The reaction ZrI* + F* + HI(g) → ZrI2* + HF(g) at a top Zr atom (originally bonded to 6 F; already out on the surface, 6.4 Å from its lattice site) on fluorinated monoclinic ZrO2(-111), with 18.0 F per nm² (in a rebuilt form of the surface, 1.33 nm² cell) was studied in RPBE//r2SCAN+rVV10 (remark: not checked against measurements; a state may be metastable; the surface has many rebuilt forms, and lower ones may exist; the surface is metastable, as it has a lower form), where its reaction energy ΔE for taking up the ligand equals 0.48 eV. The reaction Al(acac)* + F* + Sn(acac)2(g) → Al(acac)2* + SnF(acac)(g) at a top Al atom (originally bonded to 6 F) on α-AlF3(01-12), six-coordinated site (surface area of 1.92 nm² per cell) was studied in rev-vdW-DF2//r2SCAN+rVV10 (remark: not checked against measurements; a state may be metastable), where its reaction energy ΔE for taking up the ligand equals -0.16 eV. Within r2SCAN+rVV10, the reaction Ga* + F* + Si(CH3)3(OCH3)(g) → Ga(OCH3)* + SiF(CH3)3(g) at the added Ga atom (originally bonded to 6 F) on GaF3(01-12) with one added GaF3 unit (surface area of 2.01 nm² per cell) (remark: not checked against measurements; a state may be metastable) is found to have a reaction energy ΔE for taking up the ligand of -0.95 eV. Within HSE06-D3(BJ)//r2SCAN+rVV10, the reaction Zr(OCH3)3* + F* + CH3OH(g) → Zr(OCH3)4* + HF(g) at a top Zr atom (originally bonded to 6 F) on (-111) face of β-ZrF4 (surface area of 1.80 nm² per cell) (remark: not checked against measurements; a state may be metastable) is found to have a reaction energy ΔE for taking up the ligand of 0.46 eV. Within r2SCAN+rVV10, the reaction Zr(tfac)* + F* + Htfac(g) → Zr(tfac)2* + HF(g) (tfac = trifluoroacetylacetonate) at the added Zr atom (originally bonded to 6 F) on β-ZrF4(100) with one added ZrF4 unit (surface area of 1.54 nm² per cell) (remark: not checked against measurements) is found to have a reaction energy ΔE for taking up the ligand of -0.44 eV.